Compound  Space group  Functional  Remark  Result
ordered MoTe0.5SeS0.5  P3m1, no. 156  r2SCAN+SOC  The undoped crystal's own electrons and holes change the coefficient by 10 μV/K or more up to 10²⁰ per cm³ at 300 K, up to 10²⁰ at 600 K and up to 10²¹ at 900 K, and the second set's often at heavier doping and lower temperature too. Those values hang on the overlap, and on giving electrons and holes the same relaxation time. r2SCAN can close a real gap. HSE06 gives these bands no gap  ni at 300 K 6.5e+19 per cm³; ni at 600 K 1.1e+20 per cm³; ni at 900 K 1.6e+20 per cm³
TiMgCu2Se4  I-42m, no. 121  r2SCAN+SOC  The undoped crystal's own electrons and holes change the coefficient by 10 μV/K or more up to 10¹⁸ per cm³ at 600 K and up to 10¹⁹ at 900 K, and the second set's often at heavier doping and lower temperature too. Those values hang on the gap, and on giving electrons and holes the same relaxation time. r2SCAN usually makes a gap too narrow. HSE06 gives these bands a gap of 1.71 eV  ni at 600 K 6.3e+16 per cm³; ni at 900 K 2.4e+18 per cm³
pyrite-type OsS2  Pa-3, no. 205  HSE06+SOC  -  ni at 600 K 1.6e+17 per cm³; ni at 900 K 2.7e+18 per cm³
Cu3SbSe4  I-42m, no. 121  r2SCAN+SOC  The undoped crystal's own electrons and holes change the coefficient by 10 μV/K or more up to 10²¹ per cm³ at 300 K, up to 10²¹ at 600 K and up to 10²¹ at 900 K, and the second set's often at heavier doping and lower temperature too. Those values hang on the overlap, and on giving electrons and holes the same relaxation time. r2SCAN can close a real gap. HSE06 gives these bands no gap  ni at 300 K 6.5e+20 per cm³; ni at 600 K 7.3e+20 per cm³; ni at 900 K 8.6e+20 per cm³
ZrCu2Te3  C2/m, no. 12  r2SCAN+SOC  The undoped crystal's own electrons and holes change the coefficient by 10 μV/K or more up to 10¹⁹ per cm³ at 300 K, up to 10²⁰ at 600 K and up to 10²⁰ at 900 K, and the second set's often at heavier doping and lower temperature too. Those values, of which some even have their sign reversed, hang on the overlap, and on giving electrons and holes the same relaxation time. r2SCAN can close a real gap. HSE06 gives these bands a gap of 0.19 eV  ni at 300 K 3.1e+19 per cm³; ni at 600 K 5.9e+19 per cm³; ni at 900 K 1e+20 per cm³
NiYBC  P4/nmm, no. 129  HSE06+SOC  -  ni at 300 K 2.4e+21 per cm³; ni at 600 K 2.4e+21 per cm³; ni at 900 K 2.4e+21 per cm³
BaSrZnAs2  Cmc21  r2SCAN+SOC  The undoped crystal's own electrons and holes change the coefficient by 10 μV/K or more up to 10¹⁸ per cm³ at 900 K, and the second set's often at heavier doping and lower temperature too. Those values hang on the gap, and on giving electrons and holes the same relaxation time. r2SCAN usually makes a gap too narrow. HSE06 gives these bands a gap of 1.08 eV  ni at 600 K 1e+16 per cm³; ni at 900 K 3.3e+17 per cm³
AsSe2  C2, no. 5  HSE06+SOC  -  ni at 900 K 4e+15 per cm³
Rh2SrB2  Fddd, no. 70  HSE06+SOC  -  ni at 300 K 5e+20 per cm³; ni at 600 K 5.7e+20 per cm³; ni at 900 K 6.7e+20 per cm³
ZrSe3  Cmcm  HSE06+SOC  -  ni at 600 K 1.6e+16 per cm³; ni at 900 K 5.8e+17 per cm³
AgBa2SbO6  I4/m, no. 87  r2SCAN+SOC  The undoped crystal's own electrons and holes change the coefficient by 10 μV/K or more up to 10¹⁸ per cm³ at 600 K and up to 10²⁰ at 900 K, and the second set's often at heavier doping and lower temperature too. Those values, of which some even have their sign reversed, hang on the gap, and on giving electrons and holes the same relaxation time. r2SCAN usually makes a gap too narrow. HSE06 gives these bands a gap of 1.86 eV  ni at 600 K 1.6e+17 per cm³; ni at 900 K 6.6e+18 per cm³
chalcopyrite MgGeAs2  -  HSE06+SOC  -  ni at 900 K 2e+15 per cm³